Calculated properties

MnP-type NiSi, (1 0 0)-oriented surface, thickness t = 7.8 Å by DFT (PBE) => surface formation energy 2.08 J m-2
anti-Ruddlesden–Popper Ca₄Bi₂O, (1 0 0)-oriented surface, thickness t = 4.7 Å by r2SCAN meta-GGA (remark: doubtful: it includes the strain energy of another functional's geometry) => surface formation energy 0.75 J m-2
CsCl-type RuSi, (1 1 0)-oriented surface, thickness t = 10.3 Å by DFT (PBEsol) => surface formation energy 1.94 J m-2
Au2O3 (Fdd2), (010) surface, 6.5 Å film by PW91 => surface formation energy 1.22 J m-2
TiNbGe₂Si₂ (C2), (1 0 0)-oriented surface, thickness t = 6.5 Å by MACE-MPA-0 (machine-learned potential) => surface formation energy 1.70 J m-2
TaMo (Cmmm), (0 1 0)-oriented surface, thickness t = 14.0 Å by MACE-MPA-0 (machine-learned potential) => surface formation energy 2.71 J m-2
BaLa₂ZrO₆ (P2₁/c), (0 0 1)-oriented surface, thickness t = 12.0 Å by DFT (PBEsol) => surface formation energy 0.61 J m-2
VMoN₂ (P-3m1), (10-10)-oriented surface, thickness t = 4.8 Å by PET-OMAD-S (machine-learned potential) => surface formation energy 1.99 J m-2
ilmenite-type ZnSnO₃, (10-11)-oriented surface, thickness t = 8.8 Å by DFT (PBEsol) (remark: doubtful: it includes the strain energy of another functional's geometry) => surface formation energy 1.68 J m-2
Na₄IrO₄ (I4/m), (0 0 1)-oriented surface, thickness t = 4.7 Å by MACE-MPA-0+D3(BJ) (machine-learned potential) => surface formation energy 0.75 J m-2
VNbO4 (P21/c), (010) surface, 7.1 Å film by DFT (PBEsol) => surface formation energy 1.05 J m-2
HfTiGe₂Si₂ (F222), (1 1 0)-oriented surface, thickness t = 8.6 Å by DFT (PBEsol) => surface formation energy 2.14 J m-2
CoNiSi2 (Pmc21), (010) surface, 17.5 Å film by DFT (PBE) => surface formation energy 2.91 J m-2
galena (PbS) (Fm-3m), (001) surface, 8.9 Å film by DFT (PBE) (remark: doubtful: it includes the strain energy of another functional's geometry) => surface formation energy 0.24 J m-2
Ru₂Rh (C2/c), (0 0 1)-oriented surface, thickness t = 8.5 Å by r2SCAN meta-GGA (remark: doubtful: it includes the strain energy of another functional's geometry) => surface formation energy 2.60 J m-2
HfNbC2 (P-6m2), (11-20) surface, 6.4 Å film by r2SCAN meta-GGA => surface formation energy 3.48 J m-2